DFT results

Ba6Ag2Al (Fmmm) | r2SCAN+rVV10 | saturation magnetic polarisation J_s 0.001 T | electron spin polarisation at ε_F -3 %
Ba8Sb4OF2 (I4/mmm) | r2SCAN+rVV10 | bulk modulus B_0 40 GPa
Y3Ca3Si4 (Amm2, orthorhombic) | DFT (r2SCAN) | bulk modulus B_0 62 GPa
ZnMgSeS (P3m1, trigonal) | DFT (r2SCAN) | m_h* (ab plane) 1.2 mₑ | hole effective mass along c 3.9 mₑ
TaCoAs (P-62m) | DFT (r2SCAN) | reflectivity for light of wavelength 450 nm 51 % | reflectivity for light of wavelength 550 nm 50 % | reflectivity for light of wavelength 633 nm 51 % | reflectivity for light of wavelength 650 nm 51 %
Al2SrGe2 (Pnma, orthorhombic) | DFT (r2SCAN) | mean Sr Bader volume 20.2 Å^3 | mean Al Bader volume 9.7 Å^3 | mean Ge Bader volume 37.4 Å^3
IrRb2BrCl5 (I4mm, tetragonal) | r2SCAN+rVV10 | Rb 4p PDOS per atom integrated over occupied states 6.0 | normalized first moment of the occupied Rb 4p projected density of states about E_F -9.40 eV | Ir 5d PDOS per atom integrated over occupied states 7.1 | normalized first moment of the occupied Ir 5d projected density of states about E_F -2.98 eV | Br 4p PDOS per atom integrated over occupied states 5.3 | normalized first moment of the occupied Br 4p projected density of states about E_F -2.13 eV
Ra2NbVO6 (I4/mmm) | r2SCAN+U | density of states effective mass for electrons 1.7 mₑ | effective density of states in the conduction band at 300 K 5.6e+19 per cm³ | separation between the lowest conduction band and the next one of the same spin 0.73 eV | effective mass (holes) 6.1 mₑ | valence-band density-of-states effective mass 9.0 mₑ | effective density of states at the valence band edge at 300 K 6.7e+20 per cm³
Al4RhCoY2 (Amm2, orthorhombic) | DFT (r2SCAN) | mean atomic volume 18.3 Å³ per atom
VSb4O12 (P1, triclinic), 121Sb Mössbauer spectrum | DFT (r2SCAN) | average isomer shift relative to InSb 8.06 mm/s
ScCaF5 (Immm, orthorhombic) | DFT (r2SCAN) | non-SOC r2SCAN band gap 7.23 eV
C10H8N2O6V2Zn (P-1, triclinic) | r2SCAN+rVV10 | E_form -0.73 eV atom⁻¹
Zn2PtLaSi (Imm2, orthorhombic) | DFT (r2SCAN) | calculated band-gap energy (incl. SOC) 0.00 eV
Sn3Mg (Pm-3m, cubic) | DFT (r2SCAN) | elastic modulus c11 61.9 GPa | elastic modulus c12 45.6 GPa | elastic modulus c44 15.8 GPa
Ca4Ag2Au (R-3m) | DFT (r2SCAN) | Ca-3d N(E_F) per eV per Ca atom 1.00 | Ag-4d N(E_F) per eV per Ag atom 0.027 | Au-5d N(E_F) per eV per Au atom 0.037
Li2Au5Cd (I4/mmm) | DFT (r2SCAN) | mean Li Bader volume 3.4 Å^3 | mean Au Bader volume 21.9 Å^3 | mean Cd Bader volume 17.7 Å^3
Pt4Ba3As4 (Immm, orthorhombic) | DFT (r2SCAN) | N(E_F) 0.36 per eV per atom
BiCdK2H (P21/m, monoclinic) | r2SCAN shifted to the HSE06 gap+SOC | long-wavelength index of refraction 2.88 | high-frequency relative permittivity 8.31 | refractive index at a wavelength of 589 nm 3.23 | zero-frequency electronic birefringence Δn(0) 0.764 | Δn at 589 nm 0.560 | E_onset (direct absorption, α = 1/μm) 0.93 eV
Ti5ZrC6 (C2/m, monoclinic) | DFT (r2SCAN) | ρλ along the worst axis 26.4 ×10⁻¹⁶ Ω m²
Cs2PdCl2F4 (I4/mmm) | DFT (r2SCAN) | mean atomic volume 22.7 Å³ per atom
AmLaCl4 (C2/c, monoclinic) | r2SCAN+rVV10 | hole effective mass along c 0.094 mₑ | effective mass of holes normal to the (100) plane 5.6 mₑ
PtCs2I2Br4 (I4/mmm, tetragonal) | r2SCAN+rVV10 shifted to the HSE06 gap | long-wavelength index of refraction 2.23 | high-frequency relative permittivity 4.98 | refractive index at a wavelength of 589 nm 2.67 | zero-frequency electronic birefringence Δn(0) 0.181 | Δn at 589 nm 0.447 | E_onset (direct absorption, α = 1/μm) 2.14 eV
Ir2Ni4Co3 (C2/m, monoclinic), 193Ir Mössbauer spectrum | DFT (r2SCAN) | Ir isomer shift δ (vs. Ir metal) 0.82 mm/s
Lu3ScO6 (R-3) | DFT (r2SCAN) | m_h* (ab plane) 5.7 mₑ | hole effective mass along c 7.1 mₑ